formula & space group & theory & result \\
\hline
Ta$_5$Co & C2/m & r2SCAN & 44 component of the elastic stiffness tensor in Voigt notation 81.4 GPa; 55 component of the elastic stiffness tensor in Voigt notation 80.1 GPa; 66 component of the elastic stiffness tensor in Voigt notation 81.3 GPa; 15 component of the elastic stiffness tensor in Voigt notation -8.0 GPa; 25 component of the elastic stiffness tensor in Voigt notation 8.9 GPa; 35 component of the elastic stiffness tensor in Voigt notation 7.7 GPa \\
Al7Se10 & R32 & HSE06 & calculated E$_g$^dir 3.06 eV; calculated band gap with SOC 3.02 eV \\
L12 YIn$_3$ & - & r2SCAN & Fermi-level DOS projected onto Y 4d orbitals (per eV per Y atom) 0.58; Fermi-level DOS projected onto In 5s orbitals (per eV per In atom) 0.14; Fermi-level DOS projected onto In 5p orbitals (per eV per In atom) 0.29 \\
Mg$_7$Rh$_2$In$_2$ & Immm & r2SCAN & Fermi-level DOS projected onto Rh 4d orbitals (per eV per Rh atom) 0.43; Fermi-level DOS projected onto In 5s orbitals (per eV per In atom) 0.062; Fermi-level DOS projected onto In 5p orbitals (per eV per In atom) 0.48 \\
K$_4$InO$_3$ & P$\bar{1}$ & r2SCAN & m$_e$* 0.77 m0 \\
Cu$_4$Zn$_3$Al$_2$ & P$\bar{3}$m1 & r2SCAN & ε″ (interband, 0.5 eV) 9.4; ε″ (interband, 0.75 eV) 6.1; ε″ (interband, 1 eV) 5.5; ε″ (interband, 1.25 eV) 4.8; ε″ (interband, 1.5 eV) 9.6; ε″ (interband, 2 eV) 32 \\
HfRh4Zn2In & P4/mmm & r2SCAN & electronic DOS at the Fermi energy 0.18 per eV per atom \\
Ca$_3$Au$_2$Al$_9$ & Immm & r2SCAN & optical reflectivity R at 450 nm 61 %; optical reflectivity R at 550 nm 61 %; optical reflectivity R at 633 nm 60 %; optical reflectivity R at 650 nm 60 % \\